Computed values

* CsCl-type lithium chloride: WC theoretical energy gap 4.44 eV [experiment: LiCl (phase not stated): band gap 9.4 eV (minimum gap)]
* rhombohedral V2BiTaLi4O12 (R3, no. 146): r²SCANh theoretical energy gap 2.45 eV